First-principles data

We ran PET-MAD, Reuss's bound at 300 K (on a structure that the potential relaxed and DFT didn't) on ScAl(BO3)2 (R-3, rhombohedral) and found that its MLFF Reuss bound on the bulk modulus at T = 300 K is 179 GPa.

We ran GGA-PBE on barium monogermanide (P2_12_12_1, orthorhombic) and found that its net spin moment is 0.00 μ_B/atom.

We ran r2SCAN+rVV10 on Rh2Ge3Se3 (R-3, rhombohedral) and found that its density is 6.96 g/cm^3, its E_compound − E_competing phases is 71 meV/atom, its cohesive energy is 4.48 eV/atom and its Fermi-level density of states is 0.01 per eV per atom. Measurements on RhGe1.5Se1.5 (alloy, skutterudite-type) find a density of 7.03 g/cm³ (298 K, X-ray diffraction).

When MgZnBe4N4 (P-3m1, trigonal) is calculated with HSEsol, the calculated electronic band gap is 5.01 eV.

When Lu2VW2Si4 (P2_1/c, monoclinic) is calculated with GGA-PBE, the atomic volume is 16.1 Å3/atom.

When NaAg2SbS4 (I222) is calculated with HSE, the calculated electronic band gap is 0.87 eV.

When BiMnTaO6 (P312) is calculated with the learned potential PET-OMATPES, the MLIP energy of the lowest competing structure found relative to the crystal (both relaxed with the same MLIP) is -1 meV/atom.

We ran r²SCAN on BaPd2Sb2 (I4/mmm, tetragonal) (spin polarization neglected) and found that its B0 is 71 GPa.